Simulation summary

initially bare surface of amorphous HfO2 with sulfur replacing 2.5 oxygen atoms per square nanometer, 1.20 nm² cell by r²SCAN+rVV10 (remark: a rebuilt layer, which a real surface needn't reach; one patch of a glass that a learned potential made) => HOMO level of the slab's upper half relative to vacuum -6.65 eV, conduction band minimum of the slab's upper half relative to vacuum -3.12 eV
2H-WS2 (No. 194), tungsten-site antimony (Sb_{W}) by r²SCAN+rVV10 => no. of unpaired e⁻ (charge 0) 1, no. of unpaired e⁻ (charge -1) 0.0, no. of unpaired e⁻ (charge -2) 1, Sb site-projected magnetic moment inside the PAW augmentation sphere, defect charge 0 0.01 μ_B, Sb site-projected magnetic moment inside the PAW augmentation sphere, defect charge -2 0.11 μ_B
electron-induced heterolytic cleavage SO(OH) → S(OH)⁺ + O⁻ in the gas phase by r²SCAN-D4//ωB97X-D3(BJ) (remark: not checked against measurements) => thermochemical threshold E_th(0 K) 12.97 eV
dissociation of [Zn(C2HO4)(H2O)4]⁺ into [Zn(C2O4)(H2O)4] and H⁺ in aqueous solution, ligand, in any protonation state: oxalate by PBE0-D3(BJ)/SMD//B3LYP-D4 with no outer waters and a literature proton hydration energy (remark: the same calculation in ωB97M-V/SMD missed its lab check; the method's mean absolute error on like measurements is 4.1 log units) => acid dissociation constant (pKa) at 25 °C 1.0
gaseous SbHCl2⁺, doublet, rearranged, cation of: dichlorohydridoantimony by ωB97X-D3(BJ) => q_Hirshfeld(Sb) 0.65 e, q_Hirshfeld(H) 0.20 e, least positive chlorine partial atomic charge (Hirshfeld) -0.02 e, most positive chlorine Hirshfeld atomic charge 0.17 e, Hirshfeld spin population ρ_spin(Sb) 0.87, Hirshfeld spin population ρ_spin(H) 0.00
CHCHCCHCHC* → CCHCHCCHC* + H* on Co(0001) by harmonic transition-state theory on RPBE//rev-vdW-DF2 => log10(k_f/s⁻¹) at 200 °C 7.8, log10(k_f/s⁻¹) at 300 °C 8.8, log10(k_f/s⁻¹) at 400 °C 9.5, log₁₀(k_−1/s⁻¹), reverse step, per site with θ = 1 for each reacting adsorbate, T = 300 °C 8.8
MgF2 (110), reaction MgBr* + F* + SiBr4(g) → MgBr2* + SiFBr3(g) at a top Mg atom (originally bonded to 5 F), 1.58 nm² cell by ωB97M-V//r²SCAN+rVV10 (remark: not checked against measurements; a state may be metastable) => ΔE of ligand uptake -0.27 eV
β-Si3N4(0001) surface with 6.0 NH2 and 6.0 NH groups per nm², etch step (*N)2(*NH)SiF + H2O(g) → (*N)2SiF(OH)···*NH2 (H2O adding across the Si-N back bond (to *NH)), 1.50 nm² cell by r²SCAN+rVV10 (remark: not checked against measurements) => reactant adsorption energy before reaction (negative means binding) -0.44 eV, energy of reaction, separated reactants to product 0.54 eV
α-cristobalite SiO2(101) surface with 4.9 single silanol groups per nm², N atom (in C4H12N, which has no bond to the surface; bonded to 2 H and 2 C; donating 2 H bonds to O) of reacted HNEt2 (turned into C4H12N (with H from the slab, with no bond to the surface)), coverage 0.61 per nm² by HSE06 ΔSCF on r²SCAN+rVV10 geometries (remark: its lab check passed, but had no case like this; other products may be lower) => N 1s XPS binding energy referred to the vacuum level of the surface before adsorption and calibrated to a single measured peak 406.83 eV
ZnF2 (110), reaction Zn* + 2 F* + 2 HNMe2(g) → Zn vacancy + Zn(NMe2)2(g) + 2 HF(g) at a top Zn atom (originally bonded to 5 F), 1.65 nm² cell by rev-vdW-DF2//r²SCAN+rVV10 (remark: r2SCAN+rVV10 missed its lab check on which materials etch) => total reaction energy per atom removed 4.24 eV
Cl-capped silicon (100)-(2×1) surface, one Cl on each atom of the dimers, reaction HfCl4 → HfCl3* + Cl* (opening one of the surface's Si-Si bonds), 1.18 nm² cell by rev-vdW-DF2//r²SCAN+rVV10 (remark: r2SCAN+rVV10 missed its lab check on barriers; a higher saddle may lie on the way; a lower path may exist; the saddle covers only part of the step) => activation energy E_a referenced to the adsorbed state 2.25 eV, apparent barrier (transition state vs. separated reactants) 1.96 eV
Pt adatom on free-standing 1L 1H-MoS2 with a MoS6 nanopore (one Mo and all six S bonded to it absent) by r²SCAN+rVV10 (remark: this method missed its lab check; the empty opening is metastable) => −ΔE_ads at the most stable site, relative to the free atom 7.94 eV, energy change on moving one Pt atom from the bulk to its most stable site -1.83 eV, most favourable site energy, adatom on the perfect sheet taken as zero -4.83 eV
AlN(10-10) passivated with one NH2 group on every outermost Al and one H atom on every outermost N, band of the Mo-O stretch of O bonded to Mo (mixed with the twist of NH2 bonded to Al and Mo; bend of NH bonded to three Al; the lower in wavenumber of 2 such; one mode per cell) at the reacting site after the step N-H* + MoO2Cl2 → N-MoO2Cl* + HCl, 0.9 nm² cell by PBEsol (remark: not checked against measurements; the product may have lower forms) => I_IR per cell (E ⊥ surface) 25 km/mol
C substituting for Se in free-standing monolayer 2H-MoSe2 by HSE06 => thermodynamically stable charge state with the Fermi level at mid-gap 0.00 e, most positive thermodynamically stable charge 0.00 e, lowest thermodynamically stable charge state -1 e
In-Ga-Zn oxide (amorphous, 1:1:2 metal atomic ratio), O atom (neighbours Zn at 1.94 Å (which has 5 O), Zn at 1.97 Å (4 O), Zn at 2.12 Å (4 O), In at 2.14 Å (4 O); 3.42 Å from the defect) at an O vacancy holding two H (charge +1; as H2; the missing O was bonded to 2 In and 2 Zn; nearest metals In at 2.1 Å, Zn at 2.3 Å, In at 2.6 Å, Zn at 3.0 Å and Ga at 3.4 Å) by LAK on r²SCAN geometries (remark: a learned potential made the glass; it may ionize in a larger cell; this form is never the stable one in HSE06) => spin-up minus spin-down s-electron count in the atomic PAW sphere 0.009 electrons, atomic p spin population (PAW sphere) 0.075 electrons
In-Ga-O in the amorphous phase (In:Ga at. ratio 2:1), In atom (bonded to 6 O; 3.08 Å from the defect) at an O vacancy holding one H (charge +1; as H on metal; the missing O was bonded to 1 In and 2 Ga; nearest metals Ga at 2.1 Å, Ga at 2.5 Å, In at 3.1 Å, Ga at 3.2 Å and Ga at 3.6 Å) by r2SCAN (remark: such values missed their lab check, which had only other elements; a learned potential made the glass) => ¹¹⁵In quadrupolar coupling constant C_Q 271 MHz, quadrupolar asymmetry parameter η_Q 0.37
gas-phase reaction RuBr3 → RuBr2 + Br by a collision-limit estimate on r²SCAN-D4//PBE0-D3(BJ) (remark: not checked against measurements; spin-orbit coupling is treated only roughly) => upper bound on log10(k∞/s⁻¹) at 200 °C -10.6, upper bound on log10(k∞/s⁻¹) at 300 °C -6.1, upper bound on log10(k∞/s⁻¹) at 400 °C -2.9
single gas-phase pair of neutral H and Zr atoms, lowest electronic state found, relative to the separate atoms by scalar-relativistic r²SCAN (remark: not checked against measurements) => interaction energy ΔE_int at 0.05 Å 7663.1 eV, interaction energy ΔE_int at 0.07 Å 4800.1 eV, interaction energy ΔE_int at 0.1 Å 2815.7 eV, interaction energy ΔE_int at 0.125 Å 1958.5 eV, interaction energy ΔE_int at 0.15 Å 1422.8 eV, interaction energy ΔE_int at 0.2 Å 824.9 eV
hydroxylated (0001) surface of α-Al2O3 at a bridging OH coverage of 15.3 nm⁻², band of the O-H stretch of hydrogen-bonded OH bonded to two Al and Mo (the higher in wavenumber of 2 such; one mode per cell) at the reacting site after the step O-H* + MoOCl4 → O-MoOCl3* + HCl, 1.4 nm² cell by PBEsol (remark: such values missed their lab check in r2SCAN+rVV10; the product may have lower forms) => harm. freq. 3344 1/cm
gaseous SnH2(CO), name: carbonyldihydridotin by binary-encounter-Bethe (BEB) theory on Hartree-Fock orbitals with an ωB97M-V threshold (remark: not checked against measurements) => electron-impact total ionization cross section (TICS) at 10 eV 0.476 Å², electron-impact total ionization cross section (TICS) at 12 eV 1.25 Å², electron-impact total ionization cross section (TICS) at 15 eV 2.47 Å², electron-impact total ionization cross section (TICS) at 20 eV 4.16 Å², electron-impact total ionization cross section (TICS) at 30 eV 6.41 Å², electron-impact total ionization cross section (TICS) at 50 eV 7.76 Å²
N/Mo(110) penetration TS, 1.8 N atoms/nm², between its most stable site on the surface and that up to 2.15 Å deep by rev-vdW-DF2 => wavenumber ν̃ of the lower of two localised N modes across the path in a static lattice 561 1/cm, frozen-host vibration frequency of the nitrogen atom for the harder of its two modes transverse to the path 592 1/cm
lanthanum-doped tetragonal Hf0.5Zr0.5O2 (space group P42/nmc) with La on 6.25% of its cation sites and compensating vacancies on 1.56% of its O sites, stress-free, one quasi-random Hf15Zr15La2O63 cell by r²SCAN+rVV10 (remark: this method missed its lab check; the tetragonal cell is distorted, and is tetragonal only on average) => energy difference from the polar Pca2_1 phase, E − E(Pca2_1) 17.1 meV per formula unit
erbium-doped tetragonal Hf0.5Zr0.5O2 (space group P42/nmc) with Er on 6.25% of its cation sites and compensating vacancies on 1.56% of its O sites, clamped to the polar phase's (111) plane at +2% biaxial strain, in its own lowest orientation, one quasi-random Hf15Zr15Er2O63 cell by LDA (remark: not checked against measurements; the tetragonal cell is distorted, and is tetragonal only on average) => shortest pseudocubic lattice parameter 5.062 Å, middle pseudocubic lattice parameter 5.079 Å, longest edge of the pseudocubic cell 5.158 Å
4H-SiC, phosphorus–hydrogen complex (P_{Si}–H_{i}), on the hexagonal site of Si, net spin 1 μB at charge +1 and 0 μB at charge 0, in a metastable form at charge +1 by HISS (remark: one charge is never the lowest (negative U)) => mass-weighted structural difference ΔQ = (Σ m_i ΔR_i²)^½ between charge states +1 and 0 1.40 amu^½ Å, maximum displacement of any atom between the q = +1 and q = 0 geometries 0.31 Å